{"formula": "hexagonal In3ClBr2", "sg": "P-6m2", "xc": "LDA", "softest optical mode frequency at q = 0 (negative if unstable) [1/cm]": 32.07}
{"formula": "β-MoGe2", "sg": "I4/mmm", "case": "+1% (001) biaxial strain, out-of-plane dimension fixed", "xc": "PBEsol", "softest optical mode frequency at q = 0 (negative if unstable) [1/cm]": 184.1}